- Y6Ir17 (space group P-6m2), neutral Ir vacancy: DFT (r2SCAN) change of the net moment by a vacancy 0.00 μB
- Ni$_2$Ga$_3$ (space group Cm), neutral missing nickel atom: DFT (r2SCAN) change of the net moment by a vacancy 0.00 μB